First-principles data

reaction Rh(acac)(cod)* → Rh(CH3C(O)CHC(CH2)O)(cod)* + H* on Rh(211) precovered with 4.5 Si per nm², 1.78 nm² cell, acac: acetylacetonate, cod: 1,5-cyclooctadiene by harmonic transition-state theory on r²SCAN+rVV10//rev-vdW-DF2 (remark: the same calculation in rev-vdW-DF2 missed its lab check on clean surfaces' barriers; the slab's lower magnetic state isn't used; may be too fast, as any rise to the separated fragments isn't counted) -> lg(k_fwd/s⁻¹) at 200 °C 6.6, lg(k_fwd/s⁻¹) at 300 °C 7.7, lg(k_fwd/s⁻¹) at 400 °C 8.5, log10 of the reaction probability per gas-surface collision at 300 °C 0.0
conversion of adsorbed HCOOH to adsorbed CHOH plus adsorbed oxygen on Ru(0001) covered beforehand by 1.3 DMBD per nm², 1.59 nm² cell, dmbd: 2,3-dimethylbutadiene by harmonic transition-state theory on RPBE//rev-vdW-DF2 -> lg(k_fwd/s⁻¹) at 200 °C 2.4, lg(k_fwd/s⁻¹) at 300 °C 4.1, lg(k_fwd/s⁻¹) at 400 °C 5.3